{"compound": "Cu2Bi5O12", "space_group": "C2/m", "method": "r2SCAN+U", "shortest Cu–O bond length [Å]": 1.98, "shortest Bi–O bond length [Å]": 2.13}
{"compound": "Mg2Sc7", "space_group": "P-31m", "method": "r²SCAN", "reflectance at 450 nm [%]": 52, "reflectance at 550 nm [%]": 54, "reflectance at 633 nm [%]": 56, "reflectance at 650 nm [%]": 56}